Calculated properties

crystal & symmetry & lab value & theory & result \\
\hline
monoclinic MoO$_4$Zn & - & band gap = 3.22 eV (wolframite) & HSE06 hybrid DFT & computed least direct gap 3.55 eV \\
orthorhombic CdHg$_2$SeTe$_2$ & Imm2 & - & r²SCANh & computed least direct gap 0.39 eV; density 7.12 g/cm³; energy above competing phases 35 meV/atom \\